Crystal  Space group  Case  Method  Remark  Result
SnHfBa₄O₈  Cmmm, #65  -  DFT-PBEsol  -  heat of formation -2.90 eV/atom
Pt₃RhCa₂  R3̄m, #166  strained +6.75% in shear between [11̄00] and [0001]  rev-vdW-DF2  -  density of states within about 0.2 eV of the Fermi energy 0.438 states/eV per atom; ΔE vs. the undeformed cell 17.02 meV atom⁻¹; shear stress τ 4.419 GPa
PtSc₂O₂  I4/mmm, #139  -  DFT-HSE06  -  calculated bandgap 0.00 eV
In₂BaS₂Se₂  Cccm, #66  -  DFT-r2SCAN  -  directional harmonic mean hole mass ⟨1/m_h*⟩⁻¹ 0.725 m₀
Pd₂ScYMg  I4̄m2, #119  -  mBEEF  -  density of states within about 0.2 eV of the Fermi energy 0.787 states/eV per atom
NaGaIn2I6  R-3  -  DFT-HSE06  -  electron effective mass m* 1.39 m₀
A15 V3Si  Pm-3n  +1.6% uniaxial strain along [111]  DFT-r2SCAN  without LO-TO splitting  highest Γ-point phonon frequency 360 cm^-1
ScPd2Zn2  P-3m1  -  DFT-PBEsol  -  calculated bandgap 0.00 eV